Calculated properties

formula, symmetry, system, functional, remark, result
HNaSe, No. 129, on the lattice of NaHS, HSE06+D3, doubtful: two programs disagree under rev-vdW-DF2, theoretical min. direct gap 3.595 eV
Al7As7InSb, No. 8, -, evGW0@r2SCAN, -, theoretical min. direct gap 1.873 eV
Sn2BiSbS5, Cmc21, on the lattice of Sn2BiSbSe5, r2SCAN0, -, theoretical min. direct gap 1.837 eV
CF5NS2, No. 2, at 3 GPa, PBEsol+D3, -, theoretical min. direct gap 2.545 eV
Cs6TeSO8F2, F-43m, "+3% biaxial strain in the (111) plane, other dimensions held", PBEsol, -, theoretical min. direct gap 2.230 eV
YCuSnS3, P21/m, -, HSE06, -, theoretical min. direct gap 2.329 eV
Li2MgCdSb2, P-4m2, on the lattice of Li2MgCdBi2, sX-LDA, -, theoretical min. direct gap 0.978 eV; mh* (harmonic average over directions) 0.174 m_0
CaP2SrZn, No. 36, "-3% biaxial strain in the (001) plane, other dimensions held", r²SCAN, -, theoretical min. direct gap 1.418 eV
Ba2O5Sc2, No. 123, -, DD-PBE0, -, theoretical min. direct gap 3.442 eV
dry ice (CO2), -, -, BEEF-vdW, -, theoretical min. direct gap 6.624 eV
C16H8F6O6S2, No. 2, at 0.5 GPa, HSE06+D3, -, theoretical min. direct gap 2.681 eV
Hg2MgTe6Zn3, No. 5, -, HSE06, -, theoretical min. direct gap 1.481 eV